First-principles data

Si0.5Ge0.5(100)-(2×1), with one H on each dimer atom, reaction Ge-H* + MoCl5 → Ge-MoCl4* + HCl, 1.22 nm² cell by r2SCAN+rVV10 (remark: one random arrangement of the alloy) => final-state (FS) bond length of the new Mo–Ge bond 2.57 angstrom